Formula & Space group & Case & Functional & Remark & Formation energy [eV] \\
\hline
chromium diboride & P63/mmc & neutral vacancy on the B sublattice (VB) (site 1 of 3), supercell size: 48 atoms, chemical potential limit: B-rich & MS0 & doubtful: it includes the strain energy of another functional's geometry & 1.50 \\